DFT results

formula & symmetry & case & theory & remark & result \\
\hline
Cd4S3Te & Cm & (010) surface, 4.2 Å film & PET-MAD-S 1.6 (machine-learned potential) & - & surface energy 0.29 J m⁻² \\
Ba$_2$SnTe$_3$ & P-3m1 & (11-20) face, film 9.5 angstroms in thickness & r2SCAN & - & E$_{vac}$ − E$_{VBM}$ 4.08 eV \\
HfTiNbSn & P4mm & - & PBEsol & - & lowest q = 0 optical phonon frequency ν$_{opt}$ (minus sign if imaginary) 126.4 cm-1 \\
Sr$_2$Pd$_2$Ga & Fdd2 & (100) face, film 10.1 angstroms in thickness & SG4 & doubtful: it includes the strain energy of another functional's geometry & surface energy 0.98 J m⁻² \\
BaSiO3 & P212121 & (001) surface, 6.2 Å film & r2SCAN & - & electron affinity 0.65 eV \\
Co$_2$Cu$_4$AgAl & Pmm2 & - & PBEsol & doubtful: the cell and its end members may not have kept one structure & energy of mixing ΔE$_{mix}$ (reference states: Co$_2$Cu$_5$Al and Co$_2$Ag$_5$Al, both in space group Pmm2) 33.91 meV atom⁻¹ \\
W & - & substitutional Li dopant (LiW), 1 out of 32 & HSE06 & - & electronic density of states near the Fermi level (within about 0.4 eV) 0.320 states/eV per atom \\
HfAu2Al & Fm-3m & - & HSE06 & - & electronic density of states near the Fermi level (within about 0.4 eV) 0.231 states/eV per atom \\
Co3Pd3Ni & R3m & - & PET-OMat-S (machine-learned potential) & - & bulk modulus K 184 GPa \\
AgAl$_7$ & R-3m & (11-20) face, film 4.3 angstroms in thickness & PBEsol & - & electronic density of states near the Fermi level (within about 0.2 eV) 0.427 states/eV per atom \\
CeAgPb & P6$_3$mc & - & HSE06 & - & magnetic moment per atom 0.34 μB/atom \\
CePtIn & P-62m & (10-10) face, film 13.0 angstroms in thickness & r2SCAN & - & electronic density of states near the Fermi level (within about 0.2 eV) 2.174 states/eV per atom \\